Calculations on FePd2Ga7 in No. 139 with DFT-r2SCAN yield an average volume per atom of 16.5 Å³ per atom.
With DFT-r2SCAN, we obtain for V2ZnSn2 in No. 38 a density ρ of 6.93 g/cm^3, a signed distance to the hull of all other phases (positive above) of 196 meV per atom, an E_coh of 3.38 eV atom⁻¹ and a N(EF) of 0.12 per eV per atom.